{"formula": "HfTi3N", "sg": "Pmn21", "case": "(010) surface, ending in Hf over Ti", "xc": "r2SCAN", "tensile surface stress τ averaged over in-plane directions [N/m]": 0.9}